β-Si3N4(0001) (6.0 OH/nm², 6.0 NH/nm²), surface N atom (bonded to 3 Si; 2.8 Å below the surface's top heavy atom; one of 12 alike)
functional: HSE06 ΔSCF on r2SCAN+rVV10 geometries
remark: its lab check passed, but had no case like this; the surface is metastable, as it has a lower form
nitrogen 1s ionisation energy referred to the vacuum level and calibrated against one measured line: 403.10 eV

α-cristobalite SiO2(101) slab with single (Q3) silanols at a coverage of 4.9 nm⁻², N atom (in C6H19HfN4; bonded to 2 C and Hf; one of 2 alike) of the adsorbed product of the step O-Hf(NEtMe)3* + N2H4 → O-Hf(NEtMe)2(NHNH2)* + HNEtMe (earlier: Hf(NEtMe)4 binds at O-H and loses NEtMe as HNEtMe), at a coverage of 0.61/nm²
functional: PBEsol ΔSCF on r2SCAN+rVV10 geometries
remark: its lab check passed, but had no case like this; the product may have lower forms
nitrogen 1s ionisation energy referred to the adsorbate-free surface's vacuum level after calibration against a single measured line: 403.18 eV

a-HfO2 with OH coverage of 6.7 nm⁻², N atom (in C8H25N4Sn; bonded to H, 2 C and Sn; donating an H bond to O) of reacted Sn(NMe2)4 (turned into C8H25N4Sn (with H from the slab, on Hf and O)), at a coverage of 0.84/nm²
functional: PBEsol ΔSCF on r2SCAN+rVV10 geometries
remark: its lab check passed, but had no case like this; one small patch, and a learned potential made the glass; other products may be lower
nitrogen 1s ionisation energy referred to the adsorbate-free surface's vacuum level after calibration against a single measured line: 404.46 eV

a-Al2O3 with OH coverage of 7.2 nm⁻², N atom (bonded to 2 C and Al; one of 2 alike) of intact adsorbed Al(NMe2)3, at a coverage of 0.90/nm²
functional: PBEsol ΔSCF on r2SCAN+rVV10 geometries
remark: its lab check passed, but had no case like this; one small patch, and a learned potential made the glass; the surface is metastable, as it has a lower form; at best metastable, as a reacted form is lower; a bond of the surface opens
nitrogen 1s ionisation energy referred to the adsorbate-free surface's vacuum level after calibration against a single measured line: 402.82 eV

clean Si(100)-p(2×2) with buckled dimers, N atom (bonded to H, N and C) of intact adsorbed benzotriazole, at a coverage of 0.85/nm²
functional: PBEsol ΔSCF on r2SCAN+rVV10 geometries
remark: its lab check passed, but had no case like this; less sure, as electrons probably drifted into a level that the hole pulls down
nitrogen 1s ionisation energy referred to the adsorbate-free surface's vacuum level after calibration against a single measured line: 406.89 eV

AlN(0001) with 75% NH2 and 25% NH3 on the top-layer Al sites, surface N atom (bonded to 2 H and Al; accepting 3 H bonds from N, donating an H bond to N; level with the adsorbate-free surface's top heavy atom) beside reacted HF (split into F (on Al) and H (on N)), at a coverage of 1.00/nm²
functional: r2SCAN ΔSCF on r2SCAN+rVV10 geometries
remark: its lab check passed, but had no case like this; the slab has an unscreened polarization field; the slab's own field lowers the top's lines by roughly 0.55 eV against the substrate's; other products may be lower
nitrogen 1s ionisation energy referred to the adsorbate-free surface's vacuum level after calibration against a single measured line: 401.20 eV
N 1s core-level shift with respect to the substrate line: 0.50 eV
initial-state contribution to the N 1s core-level shift relative to the substrate peak: -0.42 eV

Ru(0001), with a full layer of H in fcc hollows, N atom (in C11H24N3Zr, which has no bond to the surface; bonded to H, 2 C and Zr) of reacted ZrCp(NMe2)3 (turned into C11H24N3Zr (with H from the slab, with no bond to the surface)), coverage 0.99 per nm²
functional: RPBE ΔSCF on r2SCAN+rVV10 geometries
remark: its lab check passed, but had no case like this; other products may be lower; the hole is probably overscreened in this small cell; a charge-transfer final state, so the main line may lie higher
N 1s binding energy (referenced to the Fermi level, calibrated to one measured line): 400.65 eV

amorphous HfO2 between TiN(001) electrodes with 5.2 more O per nm², N atom (bonded to 1 C at 1.32 Å, 2 Ti at 2.05 to 2.10 Å and 1 Hf at 2.28 Å; bonded to the added C; 1.2 Å outside the electrode's outer plane) at interstitial C (in the electrode's outer plane) in a stack
functional: PBEsol ΔSCF on r2SCAN geometries
remark: atoms' shifts narrowly missed their lab check; one small model of the interface; the stack has a lower, rebuilt form; includes a wider rearrangement of the stack; atoms move off their sites
N 1s binding energy relative to the Fermi level, calibrated to one measured line: 397.19 eV
N 1s XPS chemical shift from the mean line of the electrode interior in the defect-free stack: -0.30 eV
N 1s core-level shift in the initial-state approximation, relative to the average for atoms inside the electrode in the absence of the defect: -0.45 eV
screening term of ΔBE(N 1s) vs. avg. BE inside the electrode without the defect: 0.15 eV

TaN(001)/a-SiO2/TaN(001) MIM structure with 4.0 added oxygen atoms per nm², N atom (bonded to 5 Ta at 2.14 to 2.30 Å; in the electrode's outer plane) in a stack
functional: LAK ΔSCF on r2SCAN geometries
remark: atoms' shifts narrowly missed their lab check; one small model of the interface
N 1s binding energy relative to the Fermi level, calibrated to one measured line: 397.37 eV
N 1s core-level shift relative to the mean binding energy inside the electrode: -0.62 eV

gaseous tris(dimethylamido)bismuth (Bi(NMe2)3), N atom (bonded to 2 C and Bi; one of 3 alike), isolated molecule
functional: PBEsol ΔSCF on r2SCAN+rVV10 geometries
remark: its lab check passed, but lacked some of these elements
nitrogen 1s ionisation energy referred to the vacuum level and calibrated against one measured line: 403.20 eV
N 1s CLS relative to N coordinated to 3 H in an isolated NH3 molecule: -2.32 eV

bare TiN(100), N atom (bonded to 2 N, and to Ti of the surface) of intact adsorbed benzotriazole, coverage 0.86 per nm²
functional: r2SCAN ΔSCF on r2SCAN+rVV10 geometries
remark: its lab check passed, but had no case like this
N 1s binding energy (referenced to the Fermi level, calibrated to one measured line): 399.67 eV
N 1s core-level shift with respect to the substrate line: 2.45 eV
initial-state contribution to the N 1s core-level shift relative to the substrate peak: 2.74 eV
final-state (screening) contribution to the N 1s binding energy shift from the substrate line: -0.29 eV

pristine surface of amorphous InGaZnO4, N atom (bonded to 2 C and Hf, and to Zn of the surface) of intact adsorbed Hf(NMe2)4, at a coverage of 0.86/nm²
functional: r2SCAN ΔSCF on r2SCAN+rVV10 geometries
remark: its lab check passed, but had no case like this; one small patch, and a learned potential made the glass; partly dissociated, with a bond stretched by over 18%
nitrogen 1s ionisation energy referred to the adsorbate-free surface's vacuum level after calibration against a single measured line: 404.39 eV